We ran r²SCAN on Ni substituting for Al at the NiAl(110)/Si-terminated 3C-SiC(111) coincidence interface (most stable site, one antisite atom per 1.16 nm², matched at 10:14 surface cells, rotated by 10.9°, SiC strained by 1.4% and -0.6%) (remark: an idealized interface, with no sites tried inside the SiC) and found that its Voronoi volume of the Ni antisite atom is 12.8 Å³.